{"formula": "amorphous SiO2 with 2.1 OSiMe3 and 2.1 OH per nm²", "case": "C atom (in CH2O2; bonded to H and 2 O, and to C of the surface) of reacted HCOOH (turned into C2H5O2 (with CH3 from the slab, on Si)), coverage 0.69 per nm²", "xc": "r2SCAN+rVV10", "remark": "one small patch, and a learned potential made the glass; the surface is metastable, as it has a lower form; other products may be lower", "interatomic distance between bonded C and H atoms [Å]": 1.10, "distance from C to its nearest bonded O neighbour [Å]": 1.40, "distance from C to its farthest bonded O neighbor [Å]": 1.42, "C–C bond distance to the substrate surface [Å]": 1.51, "vertical distance above the highest heavy atom of the adsorbate-free surface [Å]": -0.6}
{"formula": "bare RuAl(110) surface", "case": "C atom (bonded to 3 H and Si; one of 3 alike) of intact adsorbed SiMe3(OMe), 1.00 nm⁻² coverage", "xc": "r2SCAN+rVV10", "remark": "at best metastable, as a reacted form is lower", "interatomic distance between bonded C and H atoms [Å]": 1.09, "interatomic distance between bonded C and Si atoms [Å]": 1.87, "vertical distance above the highest heavy atom of the adsorbate-free surface [Å]": 5.1}
{"formula": "bare α-Al2O3(0001)", "case": "C atom (in C4H10AlO; bonded to H, O and 2 C) of reacted AlMe2(OiPr) (split into C4H10AlO (on Al and O) and CH3 (on Al)), coverage 0.73 per nm²", "xc": "r2SCAN+rVV10", "remark": "other products may be lower", "interatomic distance between bonded C and H atoms [Å]": 1.10, "interatomic distance between bonded C and O atoms [Å]": 1.45, "C-C bond distance [Å]": 1.52, "vertical distance above the highest heavy atom of the adsorbate-free surface [Å]": 3.1}
{"formula": "bare Ru(0001) slab", "case": "C atom (bonded to H and 2 C, and to Ru of the surface; one of 4 alike) of intact adsorbed MgCp2, 0.99 nm⁻² coverage", "xc": "r2SCAN+rVV10", "remark": "partly dissociated, with a bond stretched by over 18%", "interatomic distance between bonded C and H atoms [Å]": 1.08, "lower end of the C–C bond-length range [Å]": 1.42, "maximum C–C bond length [Å]": 1.46, "interatomic distance of the C-Ru bond (adsorbate to substrate) [Å]": 2.37, "vertical distance above the highest heavy atom of the adsorbate-free surface [Å]": 2.4}